Calculated properties

SrAg2GeS4 (I222) by DD-r2SCANH with spin-orbit coupling => excess of the least direct gap over the band gap by DD-r2SCANH 0.17 eV
ordered Ta0.75Nb0.25 (#225) by r2SCAN => density 14.62 g/cm³, energy above competing phases 10 meV/atom, cohesive energy 7.57 eV/atom, states at Fermi level 1.27 per eV per atom
titanium nitride Ti5N4 (#87), (001) surface by r2SCAN => adsorption energy of whole H2 in r2SCAN -0.16 eV
ScTi2N2 (C2/m) by r2SCAN => bulk modulus 182 GPa
Ge3Sc10Te3 (#189) by r2SCAN+rVV10 => largest atomic moment 0.37 μB, magnetisation 0.11 T, size of the spin polarisation at Fermi level 8 %, lead of parallel spins over the best other order 6 meV per magnetic atom
CrO7P2 (#4) by r2SCAN+rVV10 => largest atomic moment 1.71 μB, magnetisation 0.19 T, lead of parallel spins over the best other order 6 meV per magnetic atom
calcium bismuth tantalate (CaBi2Ta2O9) (#36) by r2SCAN+rVV10, without spin-orbit coupling, averaged at 300 K, over all directions => mean hole mass 4.10 mₑ
CN35Ti9Zr27 (#8), NSP calculation by r2SCAN => formation energy -1.88 eV per atom
Co-Ti-In compound Co2TiIn (#225) by r2SCAN => largest atomic moment 1.39 μB, magnetisation 0.00 T, size of the spin polarisation at Fermi level 0.00 %, lead of parallel spins over the best other order -74 meV per magnetic atom
Ga4GeSb2Te (#121), (101) surface by r2SCAN+rVV10 => surface energy 0.77 J/m²
AsGaSZn (#160) by r2SCAN => density 4.72 g/cm³, energy above competing phases 40 meV/atom, cohesive energy 3.21 eV/atom
diindium trisulfide (In2S3) (#141), ytterbium at the indium position by r2SCAN, against HSE06's band edges => defect's donor level, below the conduction-band bottom 1.57 eV, defect's acceptor level, above the valence-band top 1.77 eV, defect's deepest level, from the nearer band edge 0.30 eV
rock-salt SrTe (Fm-3m) by the study of doping limits (r2SCAN+rVV10, against HSE06's band edges) => n-type doping limit below the conduction-band bottom -1.40 eV, p-type doping limit above the valence-band top -0.54 eV, lower doping limit -1.40 eV
MnFeCo2 (P4/mmm) by r2SCAN => largest atomic moment 3.12 μB, magnetisation 2.30 T, size of the spin polarisation at Fermi level 46 %, lead of parallel spins over the best other order 191 meV per magnetic atom
strontium cadmium oxide Sr2CdO3 (#15) by r2SCAN => shear modulus 30 GPa, Young's modulus 78 GPa
scandium vanadium oxide Sc7V9O24 (#1), (111) surface, on: cation by r2SCAN+U => adsorption energy of NH3 on a metal or metalloid ion -1.02 eV
cobalt aluminum silicide Co2AlSi2 (#164) by PBEsol => density 5.55 g/cm³, energy above competing phases 32 meV/atom, states at Fermi level 0.29 per eV per atom
Ta11Al4 (P42/mnm), (201) surface by r2SCAN => work function 3.95 eV
PdP2 (C2/c), (31-1) surface by r2SCAN => surface energy 1.27 J/m²
hafnium tantalum aluminum carbide Hf3TaAl2C2 (#156), (01-11) surface by r2SCAN => surface energy 2.23 J/m²
barium copper selenide BaCu2Se2 (#62) by r2SCAN+rVV10 => mean surface energy of the equilibrium shape 0.698 J/m², share of the equilibrium shape on its main form of face 28 %, flatness of the equilibrium shape 1.08, elongation of the equilibrium shape 1.07, sphericity of the equilibrium shape 0.94, formation energy of a 5 nm particle -0.944 eV per atom
Ca7LiO16 (#1), (100) surface by r2SCAN => surface energy 0.52 J/m²
zirconium niobium carbide ZrNb3C4 (#166), (01-18) surface by RPBE (remark: on (01−18), O next to Zr, H to C) => energy of H2O's fragments side by side in RPBE -0.63 eV
tungsten cobalt boride W3CoB3 (#63), (130) surface, NSP calculation by r2SCAN => surface energy 3.15 J/m²